DFT results

Within r2SCAN meta-GGA, YAlSi (Cmcm) is found to have an elastic constant (C11) of 191 GPa, an elastic constant (C12) of 62.1 GPa, an elastic constant (C13) of 36.5 GPa, an elastic constant (C22) of 174 GPa, an elastic constant (C23) of 38.2 GPa and an elastic constant (C33) of 204 GPa.

Sr2TaVO6 (I4/m, No. 87) was studied in r²SCAN+U, where its volume equals 12.4 Å³ per atom.

RbP2IO8 (C2/m) was studied in r2SCAN meta-GGA, where its hole mass (along b) equals 1.4 m_e and its hole mass (along a) equals 3.1 m_e.

Y5Cu4Ag (P4/mmm, No. 123) was studied in r2SCAN meta-GGA, where its absorption of a small sphere in water (400 to 700 nm) equals 31 μm²/μm³ and its absorption of a small sphere in water (700 to 1350 nm) equals 6.4 μm²/μm³.

Cd2SeS (P-4m2, No. 115) was studied in r²SCAN+rVV10, where its bulk over shear modulus equals 3.86, its longitudinal sound speed equals 3.87 km/s, its transverse sound speed equals 1.70 km/s, its mean sound speed equals 1.92 km/s, its Debye temperature equals 191 K and its minimum lattice thermal conductivity equals 0.45 W/(m K).

KLu2CuS4 (Cmcm, No. 63) was studied in r2SCAN meta-GGA, where its hole mass (along a) equals 0.40 m_e, its hole mass (along c) equals 1.4 m_e and its hole mass (along b) equals 4.3 m_e.

Y3RuRh2 (P4/mmm, No. 123) was studied in r2SCAN meta-GGA, where its mean Bader basin volume (Y) equals 14.4 Å³, its mean Bader basin volume (Ru) equals 25.1 Å³ and its mean Bader basin volume (Rh) equals 25.1 Å³.

AgSbSBr2 (Cmcm, No. 63) was studied in r²SCAN+rVV10, where its energy of formation equals -0.46 eV per atom.